hexagonal InN (uniaxial strain ε = +2.4% along [0001]) was studied in DFT (PBEsol), where its strain energy equals 4.738 meV per atom and its σ (uniaxial, tension positive) equals 4.435 GPa.
Fe2CoCu in #47 was studied in DFT (PBEsol) (remark: doubtful), where its spin polarisation near the Fermi level equals -38.70 %.
ordered Ge2.5Sn0.5N4 in #6 ((100) biaxial strain, ε = +1%) was studied in DFT (PBEsol), where its CBM effective mass equals 0.19 m_0.
Within DFT (PBEsol), Mg3Zn5O8 in P3m1 (+3% shear strain between [11-20] and [0001]) is found to have a CBM effective mass of 0.23 m_0.
Within PBE0@PBE, rock-salt KCl in Fm-3m (-1.2% biaxial strain in the (001) plane) is found to have a computed band gap of 7.2 eV. Measurements on unstrained KCl (rocksalt, Fm-3m) find a band gap of 8.4 eV.
Sr2ZrTiO6 in #99 was studied in PBEsol+U, where its computed band gap equals 2.3 eV.
Within vdW-DF-C09, In2MoO6 in #162 is found to have an enthalpy of formation of -1.8 eV/atom.
WMoN in #109 (+2% strain along [110], no Poisson relaxation) was studied in PET-MAD-S 1.6 (machine-learned potential), where its strain energy equals 6.655 meV per atom and its σ (uniaxial, tension positive) equals 8.680 GPa.
SrPbTi2O6 in P4/mmm (on the lattice of SrCaTi2O6) was studied in DFT (PBEsol), where its shear modulus (VRH average) equals 117.7 GPa, its E_VRH equals 298.5 GPa, its elastic stiffness c11 equals 381.2 GPa, its elastic stiffness c12 equals 130.3 GPa and its elastic stiffness c13 equals 131.3 GPa.
Ga5InN6 in #156 was studied in PET-OMAD-S+D3(BJ) (machine-learned potential), where its cell volume per atom equals 12 Å^3/atom.
Within CHGNet 0.3.0 (machine-learned potential), Cu3TeS3Cl in R3m (-2.4% biaxial strain in the (10-10) plane) is found to have a strain energy of 2.254 meV per atom and an avg. in-plane stress (+ = tension) of -0.756 GPa.
PdAg3 in #139 (uniaxial strain ε = -1.5% along [001]) was studied in r2SCAN meta-GGA, where its electronic DOS in a window of about ±0.2 eV centered on the Fermi energy equals 0.258 states/eV per atom and its average v_F equals 11.14 10⁵ m/s.